Ga2Al5N7 (Imm2), O substituting for N (site 2 of 4), 7.14% O by LDA (remark: doubtful) => net spin moment of the cell 0.000 μB, largest spin moment on one atom 0.000 μB
Pt2NiCu3 (C2/m) by vdW-DF-C09 => density of states within about 0.2 eV of the Fermi level 0.606 states/eV per atom
rhombohedral AuBaO$_2$ (R$\bar{3}$m, No. 166) by BEEF-vdW (remark: doubtful: it includes the strain energy of another functional's geometry) => formation energy -1.50 eV per atom
tetragonal Mg$_2$Sr$_3$ (P4/mbm, No. 127) by PBEsol => density of states within about 0.4 eV of the Fermi level 1.107 states/eV per atom
monoclinic Ga$_2$In$_3$P$_4$Sb (Cm, No. 8), (010)-oriented surface, 6.2 Å film by r2SCAN => ionization energy 5.36 eV
rhombohedral ZnCu$_2$O$_4$ (R3m, No. 160), Al-for-Zn substitution (6-fold site), 1 in 4 by LDA (remark: doubtful: it includes the strain energy of another functional's geometry) => substitution energy -5.31 eV
YNbNi2Sn2 (R3m), Ca substituting for Y, 1 in 4 by PBEsol => substitution energy 1.16 eV
cubic In$_2$Y$_6$O (Fm$\bar{3}$m, No. 225), neutral Y vacancy, 36-atom cell, from the pure elements by HSE06 (remark: doubtful: it includes the strain energy of another functional's geometry) => formation energy 1.04 eV